Simulation summary

formula	space group	case	method	result
CuScO	R-3m	-	r2SCAN	crystallographic density D<sub>x</sub> 4.84 g cm⁻³; formation energy with respect to competing phases 332 meV atom⁻¹; cohesive energy 5.50 eV atom⁻¹; density of states at the Fermi energy 0.15 per eV per atom
rhombohedral iron aluminum germanide (FeAlGe<sub>2</sub>)	R-3m, rhombohedral	-	r2SCAN	crystallographic density D<sub>x</sub> 4.91 g cm⁻³; formation energy with respect to competing phases 182 meV atom⁻¹; cohesive energy 3.94 eV atom⁻¹; density of states at the Fermi energy 0.21 per eV per atom
Nb5B3	I4/mcm	-	r2SCAN	crystallographic density D<sub>x</sub> 7.76 g cm⁻³; formation energy with respect to competing phases 117 meV atom⁻¹; cohesive energy 6.89 eV atom⁻¹; density of states at the Fermi energy 0.64 per eV per atom
monoclinic barium manganese chromium oxide (BaMnCrO<sub>6</sub>)	P2<sub>1</sub>/m, monoclinic	-	r2SCAN+U	crystallographic density D<sub>x</sub> 4.42 g cm⁻³; formation energy with respect to competing phases 114 meV atom⁻¹
triclinic calcium silver vanadium oxide (CaAg<sub>2</sub>VO<sub>4</sub>)	P-1, triclinic	no spin	r2SCAN+U	crystallographic density D<sub>x</sub> 5.43 g cm⁻³; density of states at the Fermi energy 0.04 per eV per atom
rhombohedral yttrium magnesium gold oxide (YMgAuO<sub>3</sub>)	R3m, rhombohedral	-	r2SCAN	crystallographic density D<sub>x</sub> 6.72 g cm⁻³; formation energy with respect to competing phases 81 meV atom⁻¹; cohesive energy 5.54 eV atom⁻¹
Hf3V2C2	I4/mmm	-	PBEsol	crystallographic density D<sub>x</sub> 11.00 g cm⁻³; formation energy with respect to competing phases 163 meV atom⁻¹; density of states at the Fermi energy 0.70 per eV per atom
monoclinic zinc rhodium oxide (ZnRh<sub>2</sub>O<sub>5</sub>)	Cc, monoclinic	-	r2SCAN	crystallographic density D<sub>x</sub> 6.89 g cm⁻³; formation energy with respect to competing phases 94 meV atom⁻¹; cohesive energy 4.35 eV atom⁻¹; density of states at the Fermi energy 0.35 per eV per atom